Relaxed structures from a DFT study of these cases:
- interstitial H in Ta4N3 (I4/mmm)
- a neutral N vacancy in Ta4N3 (I4/mmm); the lowest of the inequivalent N sites
- H trapped at a vacancy of N in Ta4N3 (I4/mmm); the lowest of the inequivalent N sites
- H migration by the interstitial mechanism in Ta4N3 (I4/mmm)

They can include metastable forms, forms that only their symmetry keeps from distorting, and reference structures, such as a clean host or a free molecule. Many lattices were held, and may come from another functional. Learned potentials proposed many of the starting structures, and made any amorphous part.

A supercell (1 H, 48 N and 64 Ta atoms), relaxed in r2SCAN:
113
Lattice="0 -8.7738 -8.5935 0 -8.7738 8.5935 -8.7738 0 -8.5935" pbc="T T T"
Ta -6.575 -8.773 -12.892
Ta -4.39 -8.774 -10.898
N -6.58 -8.775 -10.747
Ta -6.579 -10.97 -10.591
Ta -6.579 -6.579 -10.591
Ta -6.58 -13.161 -8.596
Ta -4.388 -10.969 -8.596
Ta -6.576 -8.775 -8.601
N -4.387 -8.775 -8.597
Ta -2.198 -8.774 -8.591
N 0 -8.775 -8.577
Ta -4.387 -6.58 -8.596
Ta -6.58 -4.387 -8.596
Ta -6.578 -15.353 -6.602
Ta -6.58 -10.969 -6.61
Ta -2.196 -10.97 -6.602
Ta -6.58 -6.58 -6.609
Ta -2.195 -6.579 -6.602
Ta -6.578 -2.196 -6.602
N -6.579 -13.16 -6.447
N -4.388 -10.968 -6.447
N -6.577 -8.775 -6.447
N -2.192 -8.775 -6.445
N -4.388 -6.58 -6.447
N 0 -6.581 -6.445
N -6.579 -4.389 -6.447
N -6.58 -0.001 -6.445
Ta -8.772 -13.164 -6.295
Ta -4.386 -13.161 -6.291
Ta -4.383 -8.774 -6.296
Ta 0 -8.774 -6.288
Ta -8.773 -4.383 -6.295
Ta -4.386 -4.387 -6.291
N -6.578 -15.352 -4.3
Ta -4.383 -15.358 -4.299
Ta -6.582 -13.158 -4.299
Ta -2.191 -13.164 -4.299
Ta -8.772 -10.959 -4.299
N -6.583 -10.963 -4.3
Ta -4.39 -10.966 -4.299
N -2.195 -10.969 -4.3
Ta 0 -10.973 -4.299
Ta -6.589 -8.774 -4.298
Ta -2.197 -8.774 -4.299
Ta -8.773 -6.588 -4.299
N -6.583 -6.584 -4.3
Ta -4.39 -6.584 -4.299
N -2.195 -6.578 -4.3
Ta 0 -6.577 -4.299
Ta -6.582 -4.39 -4.299
Ta -2.192 -4.384 -4.299
N -6.578 -2.194 -4.3
Ta -4.383 -2.192 -4.299
Ta -4.386 -13.161 -2.308
Ta 0.001 -13.157 -2.305
Ta -4.383 -8.774 -2.303
Ta 0 -8.774 -2.31
Ta -4.387 -4.387 -2.308
Ta 0.001 -4.391 -2.304
N -4.386 -15.354 -2.151
N -0.001 -15.351 -2.151
N -6.579 -13.16 -2.151
N -2.193 -13.163 -2.151
N -4.389 -10.968 -2.151
N 0 -10.967 -2.153
Ta -8.772 -8.774 -2.247
N -6.576 -8.775 -2.151
N -2.192 -8.775 -2.153
N -4.389 -6.58 -2.151
N -0.001 -6.581 -2.153
N -6.58 -4.389 -2.151
N -2.193 -4.386 -2.151
N -4.386 -2.194 -2.151
N -0.001 -2.197 -2.151
N -2.196 -0.001 -2.15
Ta -2.196 -15.354 -1.99
Ta -6.58 -10.969 -1.99
Ta -2.196 -10.97 -1.997
Ta -6.58 -6.581 -1.991
Ta -2.196 -6.579 -1.997
Ta -2.196 -2.195 -1.99
Ta 0 -15.351 0.002
N -4.387 -13.162 -0.003
Ta -2.194 -13.161 -0.002
N 0 -13.162 -0.003
Ta -4.387 -10.969 -0.003
Ta 0 -10.973 -0.007
Ta -6.577 -8.774 0.002
N -4.387 -8.775 -0.002
Ta -2.198 -8.774 -0.007
N 0 -8.775 -0.02
Ta -4.387 -6.58 -0.003
Ta 0 -6.577 -0.008
N -4.387 -4.388 -0.003
Ta -2.194 -4.388 -0.002
N 0 -4.387 -0.003
Ta 0 -2.198 0.002
Ta -2.195 -10.969 1.985
Ta -2.195 -6.58 1.984
N -2.193 -13.16 2.147
N -4.386 -10.968 2.146
N 0 -10.97 2.146
N -2.196 -8.774 2.146
N -4.385 -6.58 2.146
N 0 -6.577 2.146
N -2.193 -4.389 2.147
N 0 -2.193 2.148
Ta 0.001 -8.774 2.244
Ta -4.389 -8.774 2.3
N -2.188 -10.964 4.294
Ta -2.186 -8.774 4.295
H -0.02 -8.774 4.291
N -2.189 -6.584 4.294

A supercell (1 H, 48 N and 64 Ta atoms), relaxed in r2SCAN:
113
Lattice="0 -8.7738 -8.5935 0 -8.7738 8.5935 -8.7738 0 -8.5935" pbc="T T T"
Ta -8.759 -8.78 -14.895
Ta -8.766 -10.96 -12.892
Ta -6.588 -8.772 -12.896
Ta -8.771 -6.591 -12.883
Ta -4.383 -8.768 -10.921
Ta -8.771 -4.38 -10.905
N -6.584 -13.155 -10.741
N -4.394 -10.96 -10.748
N -6.58 -8.77 -10.736
Ta -6.584 -10.963 -10.595
Ta -6.583 -6.574 -10.608
Ta -6.588 -13.152 -8.593
Ta -8.651 -10.959 -8.575
Ta -4.367 -10.962 -8.605
N -8.764 -8.779 -8.639
Ta -6.577 -8.777 -8.591
N -4.384 -8.767 -8.605
Ta -2.193 -8.782 -8.59
Ta -8.761 -6.587 -8.584
Ta -4.371 -6.572 -8.602
N -8.771 -4.392 -8.605
Ta -6.572 -4.378 -8.593
Ta -6.619 -15.345 -6.577
Ta -6.554 -10.961 -6.596
Ta -2.193 -10.969 -6.627
Ta -6.54 -6.572 -6.577
Ta -2.193 -6.538 -6.607
Ta -6.607 -2.187 -6.596
N -6.641 -8.768 -6.453
N -4.419 -15.314 -6.45
N -6.585 -13.153 -6.447
N -8.767 -10.992 -6.439
N -4.373 -10.949 -6.444
N -0.013 -10.949 -6.444
N -2.193 -8.748 -6.437
N -4.363 -6.612 -6.448
N -0.023 -6.612 -6.448
N -8.741 -6.54 -6.45
N -6.576 -4.379 -6.447
N -4.393 -2.218 -6.44
Ta -4.392 -13.119 -6.316
Ta -4.401 -8.78 -6.301
Ta -4.377 -4.428 -6.291
Ta -8.769 -4.345 -6.316
N -2.193 -10.968 -4.402
N -6.575 -15.353 -4.302
Ta -4.384 -15.345 -4.312
N -2.193 -15.318 -4.262
Ta -6.577 -13.161 -4.3
Ta -2.193 -13.151 -4.314
Ta -8.772 -10.97 -4.298
N -6.588 -10.966 -4.307
Ta -4.395 -10.96 -4.298
Ta -6.572 -8.772 -4.303
Ta -2.193 -8.776 -4.301
N -6.585 -6.579 -4.302
Ta -4.389 -6.591 -4.289
N -2.193 -6.581 -4.302
Ta -6.583 -4.387 -4.3
Ta -2.194 -4.402 -4.309
N -6.572 -2.192 -4.307
Ta -4.388 -2.196 -4.298
N -2.193 -2.219 -4.233
Ta -4.375 -8.779 -2.354
Ta -0.012 -8.779 -2.354
Ta -4.377 -13.169 -2.341
Ta -0.009 -13.169 -2.341
Ta -4.39 -4.38 -2.311
N -4.388 -15.358 -2.156
N -8.767 -10.96 -2.154
Ta -2.193 -10.893 -2.153
N -8.772 -6.584 -2.156
N -2.193 -4.404 -2.164
N -6.577 -13.155 -2.147
N -2.193 -13.11 -2.138
N -4.379 -10.975 -2.126
N -0.008 -10.975 -2.126
N -6.58 -8.77 -2.143
N -4.384 -6.58 -2.137
N -0.003 -6.58 -2.137
Ta -2.193 -15.34 -1.989
Ta -6.576 -10.963 -2.002
N -2.193 -8.756 -2.046
Ta -6.577 -6.574 -2.014
Ta -2.193 -6.601 -1.996
Ta -2.193 -2.193 -1.988
Ta -0.016 -15.346 -0.008
Ta -2.193 -13.305 0.011
N -4.373 -13.14 -0.015
N -0.013 -13.14 -0.015
Ta -4.51 -10.959 0.018
N -2.193 -10.976 -0.023
Ta -6.583 -8.777 0.003
N -4.396 -8.779 -0.046
Ta -4.4 -6.587 0.01
N -4.389 -4.392 -0.011
Ta -2.193 -4.385 -0.006
Ta -0.019 -2.188 -0.011
Ta -2.193 -8.714 0.133
N -2.193 -13.036 2.137
Ta -2.193 -10.769 2.133
N -6.519 -8.768 2.14
Ta -2.193 -6.644 2.067
N -2.194 -4.423 2.144
Ta -4.282 -8.755 2.244
Ta -0.104 -8.755 2.244
H -2.192 -8.731 2.187
Ta -0.01 -13.202 2.303
Ta -2.194 -8.75 4.255
Ta -0.003 -6.571 4.281
Ta -0.003 -8.768 6.266
N -2.193 -8.765 6.421
N -0.003 -8.767 8.582

A supercell (1 H, 48 N and 64 Ta atoms), relaxed in r2SCAN:
113
Lattice="0 -8.7738 -8.5935 0 -8.7738 8.5935 -8.7738 0 -8.5935" pbc="T T T"
N -6.593 -8.761 -15.038
Ta -8.769 -8.767 -14.864
N -6.58 -10.97 -12.882
Ta -6.602 -8.763 -12.88
N -6.585 -6.569 -12.882
Ta -8.77 -8.767 -10.896
Ta -4.386 -8.767 -10.899
N -6.573 -8.763 -10.739
N -6.581 -4.389 -10.735
Ta -6.581 -10.959 -10.583
Ta -6.592 -6.57 -10.562
Ta -6.582 -13.169 -8.606
Ta -4.387 -10.97 -8.598
Ta -6.589 -8.777 -8.597
N -4.398 -8.772 -8.606
Ta -2.196 -8.766 -8.601
Ta -4.391 -6.574 -8.592
Ta -6.588 -4.383 -8.577
N -4.394 -4.384 -8.593
N 0 -8.78 -8.493
Ta -6.575 -15.361 -6.596
Ta -6.598 -11.006 -6.607
Ta -2.199 -10.93 -6.584
Ta -6.685 -6.563 -6.552
Ta -2.205 -6.589 -6.603
Ta -6.579 -2.159 -6.577
N -6.572 -8.8 -6.454
N -6.6 -13.192 -6.447
N -2.227 -13.117 -6.444
N -4.397 -10.96 -6.448
N -2.174 -8.76 -6.448
N -4.436 -6.57 -6.436
N -2.172 -4.422 -6.446
N -6.547 -4.347 -6.446
Ta -4.422 -13.155 -6.315
Ta -8.773 -13.116 -6.286
Ta -4.356 -8.762 -6.348
Ta -4.352 -4.375 -6.317
Ta -8.772 -6.521 -4.495
N -2.2 -15.353 -4.256
Ta -4.387 -15.348 -4.299
Ta -2.205 -13.164 -4.315
Ta -6.594 -13.147 -4.292
Ta -8.773 -11.11 -4.312
N -2.198 -10.965 -4.288
Ta -0.004 -10.969 -4.297
N -6.591 -10.941 -4.286
Ta -4.393 -10.944 -4.302
N -8.762 -8.785 -4.278
Ta -6.461 -8.758 -4.32
H -4.356 -8.758 -4.297
Ta -2.183 -8.763 -4.286
N -6.57 -6.585 -4.256
Ta -4.385 -6.59 -4.302
N -2.193 -6.572 -4.287
Ta -0.004 -6.586 -4.304
Ta -6.569 -4.397 -4.315
Ta -2.179 -4.379 -4.292
Ta -4.377 -2.185 -4.301
Ta -4.388 -13.154 -2.287
Ta 0.001 -13.184 -2.314
N -8.771 -6.552 -2.276
Ta -4.39 -4.375 -2.287
Ta 0 -4.37 -2.309
N -4.388 -15.349 -2.155
N -2.192 -13.156 -2.166
N -4.393 -10.962 -2.154
N -6.601 -8.782 -2.171
Ta -4.392 -8.767 -2.249
N -4.387 -6.571 -2.153
N -6.584 -4.386 -2.167
N -4.383 -2.184 -2.155
N -0.004 -10.985 -2.14
N -2.198 -8.763 -2.141
N -0.004 -6.567 -2.117
N -2.195 -4.393 -2.142
Ta -2.174 -15.355 -1.953
Ta -6.592 -10.976 -1.957
Ta -2.198 -10.956 -1.982
Ta -2.188 -6.572 -1.96
Ta -2.181 -2.207 -1.961
Ta -6.597 -6.585 -1.946
N -0.002 -8.794 -0.069
Ta 0 -15.354 -0.002
Ta -2.195 -13.169 -0.012
N -0.001 -13.159 -0.002
Ta -4.389 -10.97 0.004
Ta -0.002 -10.977 0.008
Ta -6.581 -8.765 0.004
N -4.38 -8.771 0.024
Ta -2.19 -8.777 0.008
Ta -4.388 -6.574 0.011
N -4.383 -4.384 0.002
Ta -2.189 -4.383 0.016
N -0.002 -4.355 -0.036
Ta -0.001 -2.195 0.012
Ta -0.002 -6.553 0.083
Ta -2.178 -11.01 1.991
Ta -2.094 -6.56 2.045
N -0.004 -15.321 2.137
N -4.381 -10.955 2.149
N -2.206 -8.802 2.144
N -0.003 -2.206 2.147
N -0.001 -10.85 2.155
Ta -0.006 -8.571 2.156
N -4.344 -6.573 2.161
Ta 0 -4.431 2.234
Ta -4.415 -8.762 2.303
N -2.177 -10.945 4.308
Ta -2.298 -8.758 4.274
N 0.001 -10.903 6.431
N -2.197 -8.784 6.418
Ta -0.022 -8.675 6.447

A supercell (1 H, 47 N and 64 Ta atoms), relaxed in r2SCAN:
112
Lattice="0 -8.7738 -8.5935 0 -8.7738 8.5935 -8.7738 0 -8.5935" pbc="T T T"
N -6.591 -10.967 -12.893
Ta -6.594 -8.771 -12.903
Ta -4.433 -8.777 -10.889
N -6.607 -13.137 -10.744
N -6.608 -8.797 -10.744
N -2.234 -8.738 -10.744
N -4.392 -6.58 -10.744
N -6.55 -4.422 -10.744
Ta -6.569 -10.967 -10.584
Ta -6.589 -6.621 -10.601
Ta -6.584 -13.151 -8.586
Ta -4.379 -10.967 -8.602
Ta -6.584 -8.782 -8.586
N -4.386 -8.774 -8.595
Ta -2.192 -8.77 -8.609
N -0.005 -8.748 -8.563
Ta -4.391 -6.58 -8.596
Ta -6.592 -4.389 -8.608
N -4.398 -4.386 -8.595
Ta -6.588 -15.357 -6.606
Ta -6.593 -10.967 -6.614
Ta -2.192 -10.967 -6.617
Ta -6.588 -6.577 -6.606
Ta -2.196 -6.583 -6.606
Ta -6.593 -2.193 -6.617
N -2.199 -8.774 -6.456
N -6.584 -4.386 -6.456
N -4.396 -2.193 -6.45
N -4.392 -15.354 -6.448
N -6.586 -13.161 -6.439
N -4.388 -10.967 -6.45
N -6.586 -8.773 -6.439
N -4.392 -6.58 -6.448
N -0.005 -6.576 -6.445
N -2.197 -4.387 -6.439
Ta -4.394 -13.158 -6.289
Ta -4.394 -8.776 -6.289
Ta -0.005 -8.781 -6.282
Ta -4.389 -4.384 -6.289
Ta -4.392 -15.354 -4.299
N -6.585 -15.348 -4.3
Ta -6.582 -13.154 -4.286
Ta -2.191 -13.161 -4.308
N -6.56 -10.967 -4.334
Ta -4.386 -10.967 -4.303
N -2.193 -10.967 -4.302
Ta -0.005 -10.966 -4.294
Ta -6.582 -8.78 -4.286
Ta -2.19 -8.773 -4.308
N -6.585 -6.586 -4.3
Ta -4.392 -6.58 -4.299
N -2.198 -6.574 -4.3
Ta -0.005 -6.566 -4.293
Ta -6.593 -4.388 -4.309
Ta -2.201 -4.38 -4.287
Ta -4.398 -2.193 -4.304
Ta -4.351 -13.156 -2.295
Ta -0.004 -13.177 -2.309
Ta -4.351 -8.777 -2.295
Ta -0.004 -8.757 -2.309
Ta -4.432 -4.383 -2.295
N -2.174 -13.138 -2.15
N -4.444 -10.967 -2.163
N -0.006 -10.967 -2.151
N -2.174 -8.796 -2.15
N -6.55 -8.738 -2.15
N -4.392 -6.58 -2.151
N -2.234 -4.422 -2.151
Ta -0.005 -4.304 -2.242
N -4.341 -2.193 -2.164
Ta -6.668 -10.967 -2.061
N -0.005 -6.528 -2.138
Ta -2.117 -2.193 -2.06
H -0.008 -2.197 -2.15
Ta -2.195 -15.314 -2.006
Ta -2.216 -10.967 -1.993
Ta -2.195 -6.62 -2.006
Ta -6.589 -6.539 -2.007
Ta -0.004 -2.193 -0.085
Ta -0.005 -15.348 0.002
Ta -2.2 -13.154 0.007
N -0.005 -13.155 0
Ta -4.406 -10.967 -0.009
Ta -0.003 -10.967 -0.008
Ta -6.592 -8.771 -0.015
N -4.398 -8.774 -0.001
Ta -2.2 -8.779 0.007
N -0.005 -8.779 -0.001
Ta -4.391 -6.58 -0.003
Ta -0.006 -6.586 0.002
N -4.386 -4.387 -0.002
Ta -2.192 -4.39 -0.015
N -0.005 -4.412 0.031
Ta -2.192 -10.967 1.981
Ta -2.196 -6.577 1.987
N -6.584 -8.774 2.137
N -0.005 -6.583 2.149
N -2.199 -4.386 2.138
N -0.005 -2.193 2.099
N -0.006 -10.967 2.194
N -2.197 -8.773 2.154
Ta -0.004 -13.153 2.316
Ta -4.389 -8.776 2.305
Ta -0.004 -8.78 2.316
Ta -0.005 -4.379 2.312
N -2.223 -10.967 4.262
Ta -2.201 -8.78 4.306
N -2.198 -6.586 4.294
Ta -0.005 -6.593 4.301
Ta -0.005 -10.966 4.377
Ta -0.005 -8.855 6.352
N -0.005 -6.631 6.456

A supercell (1 H, 47 N and 64 Ta atoms), relaxed in r2SCAN:
112
Lattice="0 -8.7738 -8.5935 0 -8.7738 8.5935 -8.7738 0 -8.5935" pbc="T T T"
N -6.597 -10.966 -12.897
Ta -6.6 -8.771 -12.906
N -6.594 -6.573 -12.895
Ta -4.439 -8.778 -10.897
N -6.613 -13.138 -10.746
N -6.613 -8.793 -10.746
N -2.243 -8.735 -10.748
N -4.4 -6.58 -10.745
N -6.56 -4.423 -10.747
Ta -6.586 -10.966 -10.587
Ta -6.601 -6.617 -10.6
Ta -6.592 -13.151 -8.588
N -4.392 -13.156 -8.596
Ta -4.383 -10.966 -8.604
Ta -6.592 -8.781 -8.588
N -4.392 -8.776 -8.596
Ta -2.198 -8.786 -8.614
N -0.015 -8.756 -8.565
Ta -4.399 -6.583 -8.598
Ta -6.603 -4.384 -8.615
N -4.407 -4.388 -8.596
Ta -6.595 -15.356 -6.608
Ta -6.61 -10.966 -6.609
Ta -2.186 -10.966 -6.569
Ta -6.595 -6.575 -6.609
Ta -2.205 -6.58 -6.607
Ta -6.604 -2.192 -6.62
N -4.395 -10.966 -6.454
N -2.209 -8.771 -6.46
N -6.593 -4.385 -6.462
N -4.405 -2.192 -6.459
N -4.4 -15.351 -6.449
N -6.594 -13.161 -6.439
N -6.594 -8.771 -6.439
N -4.4 -6.581 -6.449
N -0.013 -6.574 -6.444
N -2.204 -4.387 -6.442
Ta -4.406 -13.159 -6.286
Ta -4.406 -8.773 -6.285
Ta -0.012 -8.784 -6.28
Ta -4.397 -4.386 -6.292
Ta -4.4 -15.354 -4.3
N -2.207 -15.358 -4.301
Ta -6.593 -13.152 -4.285
Ta -2.2 -13.162 -4.307
N -6.574 -10.966 -4.333
Ta -4.403 -10.966 -4.304
N -2.204 -10.966 -4.289
Ta -0.008 -10.966 -4.294
Ta -6.593 -8.78 -4.285
Ta -2.2 -8.77 -4.307
N -6.594 -6.585 -4.301
Ta -4.4 -6.578 -4.3
N -2.207 -6.573 -4.301
Ta -0.012 -6.565 -4.294
Ta -6.599 -4.387 -4.312
Ta -2.21 -4.381 -4.291
Ta -4.406 -2.192 -4.313
Ta -4.366 -13.154 -2.297
Ta -0.012 -13.174 -2.313
Ta -4.366 -8.777 -2.297
Ta -0.012 -8.757 -2.313
Ta -4.439 -4.38 -2.303
Ta -0.013 -4.307 -2.255
N -2.187 -13.138 -2.151
N -4.434 -10.966 -2.168
N -0.015 -10.966 -2.154
N -2.187 -8.794 -2.15
N -6.56 -8.735 -2.153
N -4.4 -6.578 -2.152
N -2.243 -4.423 -2.154
N -4.367 -2.192 -2.17
Ta -6.665 -10.966 -2.059
N -0.013 -6.539 -2.136
Ta -2.137 -2.192 -2.105
Ta -2.199 -15.313 -2.007
Ta -2.219 -10.966 -1.987
Ta -2.199 -6.618 -2.007
Ta -6.601 -6.54 -2.006
Ta -0.009 -2.192 -0.142
Ta -0.013 -15.355 0.002
Ta -2.205 -13.16 0.005
N -0.012 -13.157 0
Ta -4.421 -10.966 -0.013
Ta -0.008 -10.966 -0.011
Ta -6.603 -8.774 -0.021
N -4.406 -8.77 -0.003
Ta -2.205 -8.772 0.005
N -0.012 -8.774 0
Ta -4.398 -6.575 -0.004
Ta -0.013 -6.576 0.002
Ta -2.198 -4.372 -0.021
N -0.015 -4.402 0.029
H -2.175 -2.191 -0.037
Ta -2.194 -10.966 1.978
Ta -2.205 -6.577 1.986
N -6.593 -8.773 2.132
N -0.013 -6.584 2.149
N -2.209 -4.387 2.133
N -0.008 -2.192 2.077
N -0.014 -10.966 2.197
N -2.204 -8.771 2.151
Ta -0.011 -13.147 2.322
Ta -4.397 -8.772 2.302
Ta -0.011 -8.784 2.322
Ta -0.012 -4.373 2.313
N -2.229 -10.966 4.244
Ta -2.21 -8.777 4.302
Ta -0.013 -6.593 4.3
Ta -0.012 -10.966 4.421
Ta -0.013 -8.85 6.339
N -0.013 -6.619 6.457

A supercell (1 H, 47 N and 64 Ta atoms), relaxed in r2SCAN:
112
Lattice="0 -8.7738 -8.5935 0 -8.7738 8.5935 -8.7738 0 -8.5935" pbc="T T T"
N -6.582 -8.775 -14.997
N -6.597 -10.962 -12.909
Ta -6.583 -8.775 -12.862
N -6.597 -6.587 -12.909
Ta -4.407 -8.775 -10.895
N -6.597 -8.775 -10.727
Ta -6.584 -10.975 -10.603
Ta -6.584 -6.575 -10.603
Ta -6.586 -13.174 -8.597
N -4.398 -13.161 -8.598
Ta -4.386 -10.974 -8.597
Ta -6.583 -8.775 -8.597
N -4.376 -8.775 -8.598
Ta -2.206 -8.775 -8.599
Ta -4.386 -6.576 -8.597
Ta -6.586 -4.376 -8.597
N -4.398 -4.388 -8.598
Ta -6.615 -15.379 -6.628
Ta -6.584 -10.975 -6.592
Ta -2.181 -10.945 -6.627
Ta -6.584 -6.575 -6.592
Ta -2.181 -6.605 -6.627
Ta -6.615 -2.171 -6.628
N -6.597 -8.775 -6.467
N -4.414 -15.356 -6.447
N -6.592 -13.178 -6.448
N -2.204 -13.146 -6.447
N -4.382 -10.968 -6.448
N -0.011 -10.977 -6.404
N -2.214 -8.775 -6.405
Ta -0.011 -8.775 -6.43
N -4.382 -6.582 -6.448
N -0.011 -6.572 -6.404
N -6.592 -4.372 -6.447
N -2.204 -4.404 -6.447
N -4.414 -2.194 -6.447
Ta -4.398 -13.162 -6.294
Ta -4.406 -8.775 -6.301
Ta -4.398 -4.388 -6.294
Ta -4.398 -15.361 -4.301
N -2.199 -15.361 -4.287
Ta -6.598 -13.162 -4.301
Ta -2.2 -13.162 -4.301
N -6.597 -10.962 -4.286
Ta -4.397 -10.963 -4.301
N -2.198 -10.962 -4.315
Ta -0.011 -10.978 -4.269
Ta -6.582 -8.775 -4.332
Ta -2.215 -8.775 -4.269
N -6.597 -6.587 -4.286
Ta -4.398 -6.587 -4.301
N -2.198 -6.587 -4.315
Ta -0.011 -6.572 -4.269
Ta -6.598 -4.388 -4.301
Ta -2.2 -4.388 -4.301
Ta -4.398 -2.189 -4.301
N -2.199 -2.188 -4.287
Ta -4.398 -13.162 -2.308
Ta -0.011 -13.154 -2.302
Ta -4.39 -8.775 -2.302
Ta -0.012 -8.775 -2.287
Ta -4.398 -4.388 -2.308
Ta -0.011 -4.395 -2.302
N -4.383 -15.356 -2.154
N -2.204 -13.177 -2.154
N -6.592 -13.147 -2.154
N -4.413 -10.968 -2.154
N -6.581 -8.775 -2.197
N -4.413 -6.582 -2.154
N -6.592 -4.403 -2.154
N -2.204 -4.373 -2.154
N -4.383 -2.194 -2.154
N -0.01 -10.964 -2.134
N -2.201 -8.775 -2.134
N -0.01 -6.585 -2.134
Ta -2.183 -15.377 -1.977
Ta -2.211 -10.975 -2.009
Ta -6.614 -10.947 -1.976
Ta -6.614 -6.603 -1.976
Ta -2.211 -6.575 -2.009
Ta -2.183 -2.173 -1.976
Ta -0.011 -15.353 -0.005
Ta -2.21 -13.173 -0.004
N -0.012 -13.183 -0.004
Ta -4.409 -10.974 -0.004
Ta -0.011 -10.976 -0.003
Ta -6.589 -8.775 -0.005
N -4.42 -8.775 -0.005
Ta -2.213 -8.775 -0.003
N -0.011 -8.775 -0.004
Ta -4.409 -6.576 -0.004
Ta -0.012 -6.574 -0.004
Ta -2.21 -4.377 -0.004
N -0.011 -4.367 -0.004
Ta -0.011 -2.197 -0.005
Ta -2.211 -10.975 2.002
Ta -2.211 -6.575 2.002
N -0.01 -10.965 2.127
N -2.202 -8.775 2.127
N -0.01 -6.585 2.127
Ta -0.011 -13.155 2.293
Ta -4.392 -8.775 2.293
Ta -0.013 -8.775 2.278
Ta -0.011 -4.394 2.293
Ta -0.011 -10.979 4.262
Ta -2.215 -8.775 4.262
Ta -0.011 -6.571 4.262
N -0.012 -10.978 6.397
N -2.214 -8.775 6.398
Ta -0.01 -8.775 6.417
N -0.012 -6.572 6.397
H -0.012 -8.775 8.522
